rev-vdW-DF2 run on Y2CBrCl in Cm, #8, Cm ordered phase finished: energy of formation = -1.64 eV per atom
SevenNet-0 (machine-learned potential) run on stannite Cu2ZnSiTe4 finished: energy of formation = -0.21 eV per atom
PET-MAD-S 1.6 (machine-learned potential) run on Ga5N4As in R3m, #160 finished: energy of formation = -0.42 eV per atom
PET-OMat-S (machine-learned potential) run on TbPtAs in F-43m, #216 finished: energy of formation = -1.13 eV per atom